Calculations on a neutral missing arsenic atom (next to 1 As, 2 Au and 1 Ni) in NiAu3As8 (space group R-3) (24-atom supercell, referenced to the pure elements) with rev-vdW-DF2 (remark: doubtful: it includes the strain energy of another functional's geometry) yield a formation energy of 1.3 eV. With GGA-PBEsol, we obtain for a neutral missing zinc atom (site 3 of 3) in ordered Mg0.375Cd0.25Zn0.375O (space group Cm) (32-atom supercell, referenced to the pure elements) a formation energy of 6.1 eV. With PET-OMat-S (machine-learned potential), we obtain for a neutral K vacancy (6-fold site) in K4CdCl6 (space group R-3c) (44-atom cell, from the pure elements) a formation energy of 3.5 eV. Calculations on a neutral nitrogen-on-carbon antisite defect in AgNCO (space group Cmcm) (32-atom supercell, referenced to the pure elements) with HSE06+D3(BJ) (remark: doubtful: it includes the strain energy of another functional's geometry) yield a formation energy of 1.6 eV.